Calculated properties

At the rev-vdW-DF2 level, the band of the Si-O stretch of OH bonded to Si (mixed with the motion of the slab's own bonds; one mode per cell) at the reacting site after the step O-H* + (O)2HfCl2* → (O)3HfCl* + HCl (earlier: HfCl4 binds at O-H and loses Cl as HCl, then the grafted group loses Cl as HCl to another O-H) on SiO2 (amorphous, surface OH: 4.1 nm⁻²) (lateral cell size 1.5 nm²) (remark: such values missed their lab check in r2SCAN+rVV10; one small patch, and a learned potential made the glass; the product may have lower forms) shows a band position (harmonic approximation) of 924 1/cm.